First-principles data

Compound	Case	Theory	Remark	Average Bader charge of the cations in cation plane 7 [e]	Average Bader charge of the cations in cation plane 8 [e]
Pd(111)/wz-Zn$_{0.67}$Mg$_{0.33}$O(0001)/Pd(111) heterostructure under short-circuit conditions	8 cation planes thick, ordered alloy with zigzag chains of the rarer cation, fcc Pd strained to fit the film, abrupt single-domain model, planes counted from the interface that the polarization points away from	r2SCAN+rVV10	not checked against measurements	1.40	1.28
TiN/o-Hf$_{0.5}$Zr$_{0.5}$O$_2$/TiN stack in short circuit ((001)-oriented Pca2_1 film, Ti-terminated (111) electrodes)	8 cation planes thick, ordered alloy, rock-salt TiN strained to fit the film, abrupt single-domain model, polarization counted from cubic fluorite, with Y in place of all the outermost cations and 1/2 O removed for each outermost cation at its top interface, polarized toward the top interface, planes counted from the interface that the polarization points away from	r2SCAN+rVV10	not checked against measurements	2.65	1.91